| formula | space group | case | lab value | theory | remark | EA [eV] |
|---|---|---|---|---|---|---|
| chalcopyrite MgSiP2 | I-42d | (110) surface, 12.2 Å film | - | LDA | - | 4.53 |
| Ge3 Si1 Sn2(11-20) slab | P3m1, No. 156 | 8.4 Å thick hydrogen-passivated film | - | r²SCAN | - | 3.45 |
| ordered Ge<sub>0.25</sub>Si<sub>0.75</sub>(100) slab | Pmn2<sub>1</sub>, No. 31 | 7.8 Å thick hydrogen-passivated film | - | PBEsol | - | 3.53 |
| LiDyS2 | R-3m | (11-20) surface, 3.9 Å film | - | PBE | - | 4.85 |
| ordered Sc<sub>0.5</sub>In<sub>0.5</sub>N(11-20) slab | R-3m, No. 166 | 9.9 Å thick | - | PBEsol | - | 3.94 |
| tin monoxide (SnO) | Pmn2<sub>1</sub>, No. 31 | nanosheet, number of layers: 1 | SnO (P4/nmm): electron affinity = 3.8 eV (printed film about 4 nm thick, UPS) | r²SCAN+rVV10 | - | 2.84 |
| sodium yttrium sulfide (NaYS<sub>2</sub>) | R-3m, No. 166 | (11-20) slab, 5.9 Å thick | - | HSE06@PBE | - | 2.30 |
| Ta2O5 | Cmmm | (110) surface, 11.1 Å film | Ta2O5 (phase not stated): electron affinity = 3.3 eV | HSE06 | - | 3.73 |
| ordered InP<sub>0.8</sub>As<sub>0.2</sub>(100) slab | I-4m2, No. 119 | 8.5 Å thick | - | r²SCAN | - | 3.97 |
| 3R-MoSSe | R3m, No. 160 | nanosheet, 3-layer slab | - | LDA | doubtful | 4.02 |
| bismuth bromide (BiBr<sub>3</sub>) | - | nanosheet | - | LDA | - | 4.73 |
| Pd3P2S8 | P-3m1 | sheet, 2 layers | - | PBE+D3(BJ) | - | 4.68 |
| ordered Sn<sub>0.5</sub>Si<sub>0.5</sub>O<sub>2</sub>(100) slab | Pmn2<sub>1</sub>, No. 31 | 4.5 Å thick | - | PBE | doubtful: the cell's symmetry or starting geometry may have kept it from a lower structure | 6.87 |
| ordered W<sub>0.5</sub>Mo<sub>0.5</sub>Te<sub>2</sub> | Pmma, No. 51 | nanosheet, 3-layer slab | - | HSE06@PBE | - | 3.51 |
| HgI2-type zinc chloride | - | nanosheet, 5-layer slab | - | vdW-DF-cx | - | 3.75 |
| Pb1 S2 Zn1(11-20) slab | R3m, No. 160 | 3.9 Å thick | - | r²SCAN | - | 3.15 |